Simulation summary

## aqueous cleavage of the Ge-Si bond of Ge(OH)-Si at a corner of a ten-atom cage cut from silicon and capped with H, as on a (111) face, with Si elsewhere (a cluster model of SiGe) by water, model with 3 extra explicit waters, reacting directly in pure water without forming an adduct
LC-ωPBE-D3(BJ)/SMD//B3LYP-D4 results
remark: this method missed its lab check; the change with temperature is unreliable; ωB97M-V's barriers for Ge and SiGe are far above those from measured etch rates
base-10 logarithm of the per-bond Eyring rate (s⁻¹) in neat water at 80 °C: -12.9
base-10 logarithm of the per-bond Eyring rate (s⁻¹) in neat water at 160 °C: -9.7

## H2 adsorbed on CsCl-type RuSi(110), Ru/Si termination, Si precoverage 14.4 nm⁻², in-plane cell area 0.97 nm²
rev-vdW-DF2 results
intramolecular H–H bond length of the adsorbed species: 0.75 Å

## V_O centre in the near-interface region of the SiO2/4H-SiC(1-100) system, site in the amorphous SiO2 film, 0.4 Å off interface 1, CN = 2 (Si)
HISS results
remark: one site in one model; the same calculation in HSE06 missed its lab check
spacing of the (q/q−1) and (q+1/q) charge transition levels, U_eff = ε(q/q−1) − ε(q+1/q), at q = +1: -0.57 eV

## amorphous In-Zn oxide (In:Zn = 1:2), Zn atom (bonded to 4 O; to 5 O without the defect; 3.87 Å from the defect) at an O vacancy holding one H (charge -1; as H on metal; the missing O was bonded to 4 Zn; nearest metals Zn at 1.7 Å, Zn at 1.8 Å, Zn at 2.3 Å, Zn at 3.2 Å and Zn at 3.4 Å)
HSE06 on r2SCAN geometries results
remark: such values missed their lab check; a learned potential made the glass; it may ionize in a larger cell; metals trap two of the electrons, and in HSE06 such forms are almost never as stable as charge +1; includes a lasting rearrangement of the glass; the sign means little, as η is near 1
⁶⁷Zn quadrupolar coupling constant C_Q: 10.8 MHz

## gaseous TiF(OH), name: fluoro(hydroxo)titanium
G0W0@ωB97X-D3(BJ)//ωB97X-D3(BJ) results
remark: not checked against measurements
binding energy of occupied level 7 counted down from the HOMO, degenerate levels counted once: 30.1 eV
binding energy of occupied level 8 counted down from the HOMO, degenerate levels counted once: 34.6 eV

## fluorinated wurtzite ZnO(0001), with 5.6 bridging F per nm², etch step *ZnF + *O + HF(g) + HF(g) → *ZnF-F + *O-H + HF(g), where F is shared with Zn and Zn (HF splitting its H-F bond over ZnF and O, with a second HF as the proton's relay), at a site with one O that starts bonded to Zn at 1.95, Zn at 2.01, Zn at 2.04 and Zn at 2.05 Å, 1.08 nm² cell
HSE06-D3(BJ)//r2SCAN+rVV10 results
remark: the polar slab has an unscreened field
calculated thin-slab energy gap before the reaction step, taking surface states into account: 2.91 eV
HOMO level of the slab before the etch step (E_vac = 0): -7.64 eV
lowest unoccupied level of the slab relative to the vacuum level before reaction: -4.73 eV
calculated thin-slab band gap including surface states after the reaction step and removal of any gaseous product: 2.95 eV
highest occupied orbital energy ε_HOMO of the slab relative to E_vac (post-step, any volatile product removed): -7.80 eV
vacuum-referenced energy of the slab's lowest unoccupied state after reaction and desorption of any volatile product: -4.85 eV

## the aqueous cleavage of the Zr-O bond of Zr(OH)3-OZr(OH)3 (a cluster model of ZrO2) by H3PO4, 4 further explicit waters, etchant at 1 mol/L, an alternative to the lowest path found, a path on which the metal first binds the new group
ωB97M-V/C-PCM//B3LYP-D4 results
remark: this method missed its lab check; the metal has fewer neighbors than in many solids, so may react far more easily than its film; the metal may hold too few waters; ωB97M-V's barriers on metals are below measured ones; forms with a further bridge, which can be much lower, were left out
Gibbs energy of activation at 25 °C taken as the largest increase from the reactants or any preceding minimum: 91.0 kJ/mol

## amorphous Ga-Zn oxide (Ga:Zn = 1:2), metal atom (of those within 4 Å) whose 1s level changes most at interstitial H (charge +1)
LAK on r2SCAN geometries results
remark: such values missed their lab check; a learned potential made the glass; most sites include a lasting rearrangement of the glass
gallium-71 quadrupolar coupling magnitude C_Q averaged across 10 sites where the atom is gallium: 16.2 MHz
⁷¹Ga nuclear quadrupole coupling constant C_Q (smallest absolute value, 10 sites with Ga in that position): 9.2 MHz
⁷¹Ga QCC magnitude (C_Q), max. of 10 sites where the metal is Ga: 37.0 MHz
⁷¹Ga NMR C_Q magnitude spread (1σ, 10 sites where that atom is Ga): 8.4 MHz